Simulation summary

Ti2TaNi2Al5 [P4/mbm]; PET-OMat-S (machine-learned potential); stiffness matrix element C44: 99.25 GPa; isotropic Poisson ratio (VRH): 0.277; longitudinal sound velocity vl (polycrystalline): 6.233 km/s; transverse elastic wave velocity in the polycrystal: 3.462 km/s; θD^el: 465.7 K
ZrRhAs [P-62m]; PET-OMat-S (machine-learned potential); stiffness matrix element C44: 80.52 GPa; isotropic Poisson ratio (VRH): 0.321; longitudinal sound velocity vl (polycrystalline): 5.446 km/s; transverse elastic wave velocity in the polycrystal: 2.795 km/s; θD^el: 363.9 K
CuPt2Co4 [R-3m]; PET-OMat-S (machine-learned potential); stiffness matrix element C44: 77.06 GPa; isotropic Poisson ratio (VRH): 0.294; longitudinal sound velocity vl (polycrystalline): 4.977 km/s; transverse elastic wave velocity in the polycrystal: 2.689 km/s; θD^el: 382.9 K
ordered Rb0.5Na0.5CdBi [P4mm]; PET-MAD-S 1.6 (machine-learned potential); stiffness matrix element C44: 6.71 GPa; isotropic Poisson ratio (VRH): 0.284; longitudinal sound velocity vl (polycrystalline): 2.247 km/s; transverse elastic wave velocity in the polycrystal: 1.235 km/s; θD^el: 126.5 K
ordered In0.4Al0.6P0.6Sb0.4 [R3m]; GGA-PBEsol; stiffness matrix element C44: 26.13 GPa; isotropic Poisson ratio (VRH): 0.295; empirically predicted hardness HV: 4.291 GPa; longitudinal sound velocity vl (polycrystalline): 4.835 km/s; transverse elastic wave velocity in the polycrystal: 2.606 km/s; θD^el: 293.6 K
ordered GaP0.8Sb0.2 [I-4]; PET-OMAD-S+D3(BJ) (machine-learned potential); stiffness matrix element C44: 56.30 GPa; isotropic Poisson ratio (VRH): 0.266; empirically predicted hardness HV: 6.425 GPa; longitudinal sound velocity vl (polycrystalline): 5.308 km/s; transverse elastic wave velocity in the polycrystal: 2.998 km/s; θD^el: 360.7 K
Au15Pt [P-6m2]; SevenNet-0 (machine-learned potential); stiffness matrix element C44: 8.93 GPa; isotropic Poisson ratio (VRH): 0.460
Cu4Co [R-3m]; PET-OMat-S (machine-learned potential); stiffness matrix element C44: 47.07 GPa; isotropic Poisson ratio (VRH): 0.334; longitudinal sound velocity vl (polycrystalline): 5.031 km/s; transverse elastic wave velocity in the polycrystal: 2.514 km/s; θD^el: 371.0 K
Ni2RuW [I-4m2]; PET-OMat-S (machine-learned potential); stiffness matrix element C44: 126.6 GPa; isotropic Poisson ratio (VRH): 0.321; longitudinal sound velocity vl (polycrystalline): 5.417 km/s; transverse elastic wave velocity in the polycrystal: 2.784 km/s; θD^el: 396.3 K
AgCu3Sc4O8 [R-3m]; MACE-MPA-0 (machine-learned potential); stiffness matrix element C44: 15.50 GPa; max. Γ phonon freq. (computed cell): 626.6 cm⁻¹; alloy formation enthalpy from the R-3m parent compounds ScCuO2 and ScAgO2: 17.03 meV atom⁻¹; isotropic Poisson ratio (VRH): 0.364
Cu4Co3 [I4mm]; MEAM (force field); stiffness matrix element C44: 79.43 GPa; isotropic Poisson ratio (VRH): 0.323; longitudinal sound velocity vl (polycrystalline): 5.336 km/s; transverse elastic wave velocity in the polycrystal: 2.729 km/s; θD^el: 402.2 K
CuPtRhNb [I-4m2]; PET-MAD-S 1.6 (machine-learned potential); stiffness matrix element C44: 97.19 GPa; isotropic Poisson ratio (VRH): 0.328; longitudinal sound velocity vl (polycrystalline): 5.022 km/s; transverse elastic wave velocity in the polycrystal: 2.539 km/s; θD^el: 347.4 K